Simulation summary

PBEsol on r2SCAN+rVV10 geometries run on rock-salt MgO with 4 Sc for Mg and 2 Mg vacancies per 16 formula units, lowest-energy configuration found, zero stress, space group C2/m, pseudocubic axes with a ≤ b ≤ c (remark: this method missed its lab check) finished: ε_∞ along a = 3.67, ε_∞ (E ∥ b) = 3.67, electronic (ion-clamped) permittivity along c = 3.68